r²SCAN gives an O atom (bonded to 3 Ga; 3.32 Å from the defect) at interstitial H (charge -1; as a hydroxyl; nearest metals Ga at 2.3 Å, Zn at 2.5 Å, Ga at 2.7 Å, Zn at 2.8 Å and Ga at 2.9 Å) in amorphous Ga-Zn oxide (Ga:Zn = 2:1) (remark: such values missed their lab check; a learned potential made the glass; metals trap two of the electrons) a NQCC C_Q for ¹⁷O of 5.68 MHz and an asymmetry ηQ of the quadrupole coupling tensor of 0.50.

HSE06 on r²SCAN geometries gives an O atom (bonded to 2 In and 1 Zn; 2.93 Å from the defect) at an O vacancy holding one H (charge -1; as H on metal; the missing O was bonded to 2 In, 1 Ga and 1 Zn; nearest metals Zn at 1.9 Å, In at 2.3 Å, In at 2.3 Å, Ga at 2.5 Å and In at 3.4 Å) in amorphous In-Ga-Zn oxide (In:Ga:Zn = 1:2:1) (remark: such values missed their lab check; a learned potential made the glass; it may ionize in a larger cell; metals trap two of the electrons, and in HSE06 such forms are almost never as stable as charge +1) a NQCC C_Q for ¹⁷O of 5.16 MHz.

LAK on r²SCAN geometries predicts that an O atom (bonded to 1 Ga and 2 Zn at 1.86 to 1.93 Å) in amorphous gallium zinc oxide with an atomic Ga:Zn ratio of 5:1 (pristine, quenched model 4) (remark: such values missed their lab check; a learned potential made the glass) has a NQCC C_Q for ¹⁷O of 4.97 MHz.

r²SCAN gives an O atom (bonded to 3 In; 3.28 Å from the defect) at interstitial H (charge -1; as H on metal; nearest metals In at 1.9 Å, In at 2.0 Å, Zn at 2.7 Å, In at 3.2 Å and In at 3.4 Å) in amorphous In-Zn oxide (In:Zn = 5:1) (remark: such values missed their lab check; a learned potential made the glass; usually not the lowest form at this charge) a NQCC C_Q for ¹⁷O of 5.49 MHz and an asymmetry ηQ of the quadrupole coupling tensor of 0.10.

LAK on r²SCAN geometries gives an O atom (bonded to 4 In; 3.62 Å from the defect) at interstitial H (charge +1; as a hydroxyl; nearest metals Zn at 2.4 Å, In at 2.6 Å, In at 2.8 Å, In at 2.9 Å and In at 3.0 Å) in amorphous indium zinc oxide with an atomic In:Zn ratio of 2:1 (remark: such values missed their lab check; a learned potential made the glass; the structure isn't a minimum in HSE06) a NQCC C_Q for ¹⁷O of 4.00 MHz.

LAK on r²SCAN geometries gives an O atom (bonded to 2 In and 2 Zn; 3.88 Å from the defect) at an O vacancy holding one H (charge -1; as H on metal; the missing O was bonded to 2 In and 2 Zn; nearest metals Zn at 1.9 Å, In at 2.1 Å, In at 2.3 Å, Zn at 2.7 Å and Zn at 3.2 Å) in amorphous indium zinc oxide with an atomic In:Zn ratio of 1:2 (remark: such values missed their lab check; a learned potential made the glass; it may ionize in a larger cell; metals trap two of the electrons, and in HSE06 such forms are almost never as stable as charge +1) a NQCC C_Q for ¹⁷O of 1.40 MHz.

HSE06 on r²SCAN geometries predicts that an O atom (bonded to 3 In and 1 Zn; 3.02 Å from the defect) at an O vacancy (charge +2; the missing O was bonded to 1 In and 2 Ga; nearest metals Ga at 1.9 Å, Ga at 2.1 Å, In at 2.1 Å, In at 3.3 Å and Ga at 3.5 Å) in amorphous oxide with a metal composition of In:Ga:Zn = 3:2:1 (remark: such values missed their lab check; a learned potential made the glass; includes a lasting rearrangement of the glass) has a NQCC C_Q for ¹⁷O of 3.58 MHz.

r²SCAN predicts that an O atom (bonded to 1 In and 2 Zn; 3.06 Å from the defect) at an O vacancy with one H 2.7 Å away (charge -1; as H on metal; the missing O was bonded to 1 In, 1 Ga and 1 Zn; the metals nearest to the vacant site are Ga at 1.6 Å, Zn at 1.7 Å, In at 2.3 Å, Zn at 3.2 Å and Zn at 3.7 Å) in amorphous oxide with a metal composition of In:Ga:Zn = 5:1:6 (remark: such values missed their lab check; a learned potential made the glass; it may ionize in a larger cell; metals trap two of the electrons, and in HSE06 such forms are almost never as stable as charge +1) has a NQCC C_Q for ¹⁷O of -2.64 MHz and an asymmetry ηQ of the quadrupole coupling tensor of 0.84.

HSE06 on r²SCAN geometries predicts that an O atom (bonded to 2 In and 2 Ga; 3.32 Å from the defect) at interstitial H (charge -1; as H on metal; nearest metals In at 1.9 Å, In at 1.9 Å, In at 2.4 Å, In at 3.1 Å and In at 3.2 Å) in amorphous In-Ga oxide (In:Ga = 3:1) (remark: such values missed their lab check; a learned potential made the glass; usually not the lowest form at this charge) has a NQCC C_Q for ¹⁷O of -3.38 MHz.

r²SCAN gives an O atom (of a hydroxyl; neighbours Ga at 2.01 Å (which has 5 O), In at 2.13 Å (5 O), In at 2.44 Å (6 O); H at 0.982 Å; 0.98 Å from the defect) at interstitial H (charge -1; as a hydroxyl; nearest metals Ga at 2.3 Å, Ga at 2.5 Å, In at 2.6 Å, Ga at 2.6 Å and In at 2.9 Å) in amorphous indium gallium oxide with an atomic In:Ga ratio of 1:1 (remark: such values missed their lab check; a learned potential made the glass; metals trap two of the electrons, and in HSE06 such forms are almost never as stable as charge +1; includes a lasting rearrangement of the glass) a NQCC C_Q for ¹⁷O of -5.70 MHz and an asymmetry ηQ of the quadrupole coupling tensor of 0.55.

r²SCAN with semicore states gives an O atom (bonded to 1 In and 3 Zn at 1.96 to 2.35 Å) in amorphous indium zinc oxide with an atomic In:Zn ratio of 1:5 (pristine, quenched model 6) (remark: such values missed their lab check; a learned potential made the glass) a NQCC C_Q for ¹⁷O of -1.58 MHz.

r²SCAN predicts that an O atom (bonded to 2 In and 2 Ga; 3.91 Å from the defect) at an O vacancy (charge +2; the missing O was bonded to 1 In and 2 Ga; nearest metals Ga at 2.1 Å, Ga at 2.3 Å, In at 2.4 Å, Ga at 3.1 Å and Ga at 3.2 Å) in amorphous indium gallium oxide with an atomic In:Ga ratio of 1:5 (remark: such values missed their lab check; a learned potential made the glass; includes a lasting rearrangement of the glass) has a NQCC C_Q for ¹⁷O of 2.49 MHz and an asymmetry ηQ of the quadrupole coupling tensor of 0.71.

LAK on r²SCAN geometries predicts that an O atom (bonded to 3 In at 2.13 to 2.26 Å) in glassy In2O3 (pristine, quenched model 5) (remark: such values missed their lab check; a learned potential made the glass; the sign means little, as η is near 1) has a NQCC C_Q for ¹⁷O of 2.73 MHz.

r²SCAN predicts that an O atom (bonded to 1 In and 2 Ga; to 1 In, 2 Ga and 1 Zn without the defect; 2.75 Å from the defect) at an O vacancy holding one H (charge -1; as H on metal; the missing O was bonded to 1 In, 1 Ga and 1 Zn; nearest metals Zn at 1.7 Å, In at 1.9 Å, Ga at 2.3 Å, Ga at 2.6 Å and Ga at 3.1 Å) in amorphous InGaZnO4 (remark: such values missed their lab check; a learned potential made the glass; it may ionize in a larger cell; metals trap two of the electrons, and in HSE06 such forms are almost never as stable as charge +1) has a NQCC C_Q for ¹⁷O of 4.73 MHz and an asymmetry ηQ of the quadrupole coupling tensor of 0.55.

LAK on r²SCAN geometries gives an O atom (bonded to 3 In and 1 Ga at 1.84 to 2.36 Å) in amorphous oxide with a metal composition of In:Ga:Zn = 2:1:1 (pristine, quenched model 8) (remark: such values missed their lab check; a learned potential made the glass) a NQCC C_Q for ¹⁷O of -1.98 MHz.

LAK on r²SCAN geometries gives an O atom (bonded to 1 In, 1 Ga and 2 Zn; 2.65 Å from the defect) at an O vacancy (charge 0; the missing O was bonded to 2 In and 2 Zn; nearest metals Zn at 1.5 Å, In at 1.9 Å, In at 2.0 Å, Zn at 2.9 Å and Zn at 3.5 Å) in amorphous oxide with a metal composition of In:Ga:Zn = 5:1:3 (remark: such values missed their lab check; a learned potential made the glass; the structure isn't a minimum in HSE06) a NQCC C_Q for ¹⁷O of 1.71 MHz.